Relaxed structures from a DFT study of the gas-phase reaction MoOF4 + Si(NH2)4 → Mo(NHSi(NH2)3)(OH)F4; second reactant: a molecular model of an amino group, surface modeled: silicon nitride

They can include metastable forms and fragments. Learned potentials proposed many of the starting structures.

A free molecule (4 F, 8 H, 1 Mo, 4 N, 1 O and 1 Si atoms, singlet), relaxed in ωB97X-D3(BJ):
19
pbc="F F F"
Mo 0.695 1.35 0.727
F 1.786 2.642 1.595
F -0.741 2.494 0.477
F 2.158 0.225 0.439
F 1.465 2.361 -0.708
N -0.478 -0.212 0.953
H -0.661 -0.521 1.895
Si -0.592 -1.011 -0.545
N 0.489 -2.247 -0.973
H 0.242 -3.213 -0.823
H 1.481 -2.096 -0.858
N -2.162 -1.512 -0.915
H -2.386 -2.122 -1.684
H -2.971 -1.083 -0.497
N 0.038 0.482 -1.259
H -0.629 1.161 -1.612
H 0.844 0.476 -1.873
O 0.446 1.078 2.6
H 0.973 1.748 3.061
